DFT results

uncovered (0001) face of ruthenium, surface Ru atom (bonded to 9 Ru, and to O and C of the adsorbate; level with the adsorbate-free surface's top heavy atom; one of 3 alike) beside intact adsorbed tricarbonyl(1,3-cyclohexadiene)ruthenium, adsorbed at an areal density of 0.99/nm² by r²SCAN+rVV10 (remark: at best metastable, as a reacted form is lower) → shortest bond length Ru-Ru 2.55 Å, longest bond length Ru-Ru 2.77 Å, bond length Ru-O (to the adsorbate) 2.13 Å, bond length Ru-C (to the adsorbate) 2.13 Å
polar orthorhombic (Pca21) Hf0.5Zr0.5O2 with Sn on 6.25% of the cation sites and uncompensated vacancies on 3.12% of the O sites, stress-free, one quasi-random Hf15Zr15Sn2O62 cell, single domain, axis 1 the long one and 3 along the polarization as counted from fluorite by r²SCAN+rVV10 → clamped-ion piezoelectric constant e33 0.67 C/m², internal-strain part of the piezoelectric constant e33 -1.99 C/m², clamped-ion elastic constant C33 417 GPa
gaseous IrO2Cl, name: chlorodioxoiridium by PBE0-D3(BJ)//ωB97X-D3(BJ) → electronic energy of the triplet relative to the singlet 0.45 eV
CoSn-type RhPb by DFT-PBEsol (remark: not checked against measurements; the lattice has imaginary phonons at 295 K in one or more functionals) → product ρλ of resistivity and mean free path (constant mean free path, along a) 49.2 ×10⁻¹⁶ Ω m², product ρλ of resistivity and mean free path (constant mean free path, along c) 6.41 ×10⁻¹⁶ Ω m², product ρλ of resistivity and mean free path (constant mean free path, averaged over directions) 15.3 ×10⁻¹⁶ Ω m²
gaseous BiBr2, name: bismuth dibromide by B2GP-PLYP-D3(BJ)//ωB97X-D3(BJ) (remark: not checked against measurements) → vertical ionization energy 8.05 eV, adiabatic ionization energy 8.04 eV, vertical electron affinity 2.01 eV, adiabatic electron affinity 2.46 eV, anion vertical detachment energy 3.41 eV
amorphous oxide with a metal composition of In:Ga:Zn = 2:1:1, O atom (bonded to 3 In and 1 Zn at 2.04 to 2.11 Å), quenched, defect-free, sample ID 7 by HSE06 on r²SCAN geometries (remark: such values missed their lab check; a learned potential made the glass) → quadrupole coupling C_Q of ¹⁷O -3.26 MHz
clean W(110) vs. amorphous SiO2 with 4.1 OH/nm², initial uptake of (cyclopentadienyl)tris(dimethylamido)hafnium after the inhibitor bis(dimethylamino)dimethylsilane (100 Pa; a full layer wherever it stays), partial pressure of the precursor: 10 Pa by transition-state theory on rev-vdW-DF2//r²SCAN+rVV10 (no better than guessing on published processes) (remark: this method missed its lab check on sticking probabilities; first steps on ideal surfaces, not a film's selectivity; one patch of a glass that a learned potential made; the slab has a lower form; this approach missed its lab check on selectivity; uptake on SiO2 is rough; uptake on W(110) is rough) → log10 of the uptake rate on W(110) over that on SiO2 (150 °C) -8.9, log10 of the uptake rate on W(110) over that on SiO2 (250 °C) -7.5
hexagonal GaN (P63mc) with Ge substituting for 6.25% of the Ga atoms (2.7×10²¹ cm⁻³), periodically doped with neutral impurities, r2SCAN cell parameters from before doping, excluding SOC by DFT-r2SCAN (remark: not checked against measurements) → Fermi level above the conduction band edge (undoped host with as many electrons in rigid bands) 1.883 eV, density of states at the Fermi level (undoped host with as many electrons in rigid bands) 3.7e+21 per eV per cm³
gas-phase dissociation GaCl2(OPh) → GaCl(OPh) + Cl by r²SCAN-D4//ωB97X-D3(BJ) (remark: not checked against measurements) → bond dissociation energy at 0 K 4.08 eV
interstitial F in amorphous In-Zn oxide (In:Zn = 1:1), at a site where it rests at charge -1 as a fluoride ion, with F bonded to In at 2.15 Å, Zn at 2.22 Å, Fermi level at the conduction band minimum, against ½F2 by DFT-r2SCAN (remark: a learned potential made the glass; not checked against measurements; one site in one model) → formation energy (charge -1) -2.90 eV
CH3C(CH3)OH(ads) → CH3C(CH3)O(ads) + H(ads) on the Ni(111) surface by RPBE//rev-vdW-DF2 (remark: not checked against measurements) → reaction energy (each species adsorbed separately) -0.39 eV
amorphous In-Zn oxide (In:Zn = 5:1), In atom (bonded to 5 O; 2.15 Å from the defect) at an O vacancy (charge +2; the missing O was bonded to 4 In; nearest metals In at 2.1 Å, In at 2.2 Å, In at 2.3 Å, In at 2.3 Å and In at 3.4 Å) by DFT-r2SCAN (remark: such values missed their lab check, which had only other elements; a learned potential made the glass; includes a lasting rearrangement of the glass) → quadrupole coupling C_Q of ¹¹⁵In 244 MHz, field-gradient asymmetry η 0.13
a-Al2O3-coated a-SiO2, O atom (bonded to 2 Si at 1.61 to 1.62 Å with an angle of 150°; 2.3 Å from the defect's centre; 6.5 Å into the amorphous SiO2 from the interface) at an O vacancy (charge +1; spin moment 1 μB; 5.9 Å into the amorphous SiO2 from the interface) in a stack by HSE06 ΔSCF (remark: atoms' shifts narrowly missed their lab check; one small model of the interface; the mean of any spin-split line; includes this model's interface dipole) → core-level O 1s binding-energy shift (relative to the mean line inside the amorphous Al2O3 without the defect) 1.39 eV
m-ZrO2 (space group P21/c) with substitutional Y at 12.5% and Ge at 6.25% of cation sites plus charge-compensating vacancies at 3.12% of O sites, fully relaxed Zr26Y4Ge2O62 supercell, one special quasi-random structure by DFT-HSE06 (remark: not checked against measurements) → shortest edge of the pseudocubic cell 5.148 Å, middle edge of the pseudocubic cell 5.195 Å, longest edge of the pseudocubic cell 5.367 Å
dissociative electron capture by gaseous IrBr2 to give IrBr + Br⁻ by B2GP-PLYP-D3(BJ)//ωB97X-D3(BJ) (remark: not checked against measurements) → thermochemical threshold energy at 0 K 0.15 eV
the reaction RhCl(PF3)2* + Al* → Rh(PF3)2* + AlCl* on Rh(211) by rev-vdW-DF2 (remark: this method missed its lab check; a bond is so stretched that an adsorbate may be little more than its pieces; the barrier may be far too high, as the path may not begin at the reactant's lowest pose; only an estimate, as no saddle converged) → activation barrier from the separately adsorbed reactants 0.39 eV
gaseous MoMe6⁻, doublet, anion of: hexamethylmolybdenum by ωB97X-D3(BJ) → zero-point energy 5.814 eV
Al2O3/GaAs(001) stack (As-terminated substrate), model's 2 O atoms bonded to two Al in the amorphous Al2O3 in a stack by PBEsol on HSE06 geometries (remark: atoms' shifts narrowly missed their lab check; one small model of the interface) → mean initial-state O 1s binding-energy shift (relative to the mean line inside the amorphous Al2O3) -1.31 eV, lowest initial-state O 1s binding-energy shift (relative to the mean line inside the amorphous Al2O3) -1.58 eV, highest initial-state O 1s binding-energy shift (relative to the mean line inside the amorphous Al2O3) -1.04 eV
a-Al2O3 surface, F surface density 7.2 nm⁻², reaction Al* + 3 F* + 2 SiH4(g) → Al vacancy + AlH2F(g) + 2 SiH3F(g) at a top Al atom (originally bonded to 2 O and 2 F), cell area 1.11 nm² by r²SCAN+rVV10 (remark: this method missed its lab check on which materials etch; one patch of a glass that a learned potential made; the surface is metastable, as it has a lower form) → overall reaction energy per atom removed 4.48 eV
gas-phase dissociation HfI(NMe2)⁺ → Hf(NMe2) + I⁺ by ωB97M-V//ωB97X-D3(BJ) (remark: not checked against measurements; includes a large, rough spin-orbit shift) → dissociation energy at 0 K 7.33 eV
cod adsorbed on Ir(211), cod: 1,5-cyclooctadiene by rev-vdW-DF2 (remark: this method missed its lab check on binding energies) → harmonic free energy of adsorption at 10 Pa (200 °C) -1.82 eV, harmonic free energy of adsorption at 10 Pa (300 °C) -1.52 eV, harmonic free energy of adsorption at 10 Pa (400 °C) -1.23 eV
gaseous Ge(dmamp)2, name: bis(1-dimethylamino-2-methyl-2-propoxo)germanium by ωB97M-V without VV10//ωB97X-D3(BJ) → dipole moment 0.96 D
gas-phase reaction SbH2(OSiMe3) → SbH + SiMe3(OH) by r²SCAN-D4//PBE0-D3(BJ) (remark: not checked against measurements) → reaction enthalpy at 298 K 100.9 kJ/mol
orthorhombic lanthanum copper germanide (LaCuGe2) (space group Cmcm, orthorhombic), DFT-r2SCAN optimised structure, c0 < a0 < b0 by PBEsol + Boltzmann transport with a constant mean free path (remark: the same calculation in r2SCAN missed its lab check; the mean Hall coefficient's sign depends on the scattering that is assumed; so anisotropic that a polycrystal's value can lie far from the mean) → apparent carrier density from the size of the mean Hall coefficient at 295 K 7.19 ×10²² cm⁻³, Hall mobility at 295 K per nm of mean free path 0.348 cm²/(V s)